Crystal & Space group & Method & Result \\
\hline
LiScPu₂S₄ & P2/m, No. 10 & r²SCAN & Sc 3d contribution to N(E$_{F}$) in states per eV per Sc atom 0.22; Pu 6d contribution to N(E$_{F}$) in states per eV per Pu atom 0.089; Pu 5f contribution to N(E$_{F}$) in states per eV per Pu atom 0.87; S 3p contribution to N(E$_{F}$) in states per eV per S atom 0.031 \\
Ca$_{2}$PdSb & P2$_{1}$/m & r2SCAN+rVV10 & Ca 3d contribution to N(E$_{F}$) in states per eV per Ca atom 0.37; Pd 4d contribution to N(E$_{F}$) in states per eV per Pd atom 0.13; Sb 5s contribution to N(E$_{F}$) in states per eV per Sb atom 0.031; Sb 5p contribution to N(E$_{F}$) in states per eV per Sb atom 0.51 \\